{"compound": "α-quartz SiO2(0001) with 9.7 geminal silanols per nm²", "system": "etch step (*O)SiF3 + CHF3(g) → *OCHF2 + SiF4(g) (CHF3 breaking the last Si-O back bond; once the site has reacted with 1 HF), 1.44 nm² cell", "method": "r2SCAN+rVV10", "remark": "not checked against measurements", "overall reaction energy (isolated reactants to isolated products) [eV]": 0.05}